Computed values

* the reaction Pt(C2H4)F5* → PtF5* + C2H4* on Pt(111): rev-vdW-DF2 TS Pt···C distance (bond cleavage) 3.23 Å, magnitude of the TS imaginary frequency with the slab atoms held fixed 88 cm⁻¹, net atomic Bader charges summed over the adsorbate in the transition state -1.01 e, ΔZPE‡ (forward) -0.12 eV